r²SCAN+rVV10 gives clean beta-phase Si3N4(0001) substrate after BF3 adsorption (coverage 0.67 per nm², reacted: split into BF2 (on N and Si) and F (on Si), 1 B-F bond opened) (remark: not checked against measurements; the surface is metastable, as it has a lower form; other products may be lower) a reaction energy for chemisorption from the gas, with reaction at the surface (negative = exothermic) of -4.35 eV.

HSE06-D3//r²SCAN+rVV10 gives GaMe3 adsorbed on bare rutile GeO2(110) (coverage 0.93 per nm², reacted: split into GaC2H6 (on O) and CH3 (on Ge), 1 Ga-C bond opened) (remark: not checked against measurements; depends on the slab's thickness; other products may be lower) a reaction energy for chemisorption from the gas, with reaction at the surface (negative = exothermic) of -2.74 eV.

HSE06-D3//r²SCAN+rVV10 predicts that Ti(NMe2)4 adsorbed on fluorinated rutile TiO2(110), with 5.2 terminal F and 5.2 bridging F per nm² (coverage 0.87 per nm², reacted: its Ti on 2 F, rearranged, and in the adsorbate 1 N-N bond formed) (remark: not checked against measurements; electrons probably enter the slab's conduction band, so it's sensitive to the cell and method; depends on the slab's thickness; the surface is metastable, as it has a lower form; other products may be lower) has a reaction energy for chemisorption from the gas, with reaction at the surface (negative = exothermic) of -2.43 eV.

HSE06-D3//r²SCAN+rVV10 gives HBr/AlN(0001) with OH and H2O on the top-layer Al atoms in a 3:1 ratio (coverage 1.00 per nm², reacted: split into Br (unbound) and H (on O), 1 Br-H bond opened) (remark: not checked against measurements; the slab has an unscreened polarization field; the surface is metastable, as it has a lower form; other products may be lower) a reaction energy for chemisorption from the gas, with reaction at the surface (negative = exothermic) of -1.22 eV.

rev-vdW-DF2//r²SCAN+rVV10 predicts that HBr on fluorinated h-La2O3(0001) (15.0 F/nm²) (coverage 0.83 per nm², reacted: split into Br (on La) and H (on F), 1 Br-H bond opened) (remark: not checked against measurements; one of several forms of this termination; the surface is metastable, as it has a lower form; other products may be lower) has a reaction energy for chemisorption from the gas, with reaction at the surface (negative = exothermic) of -0.41 eV.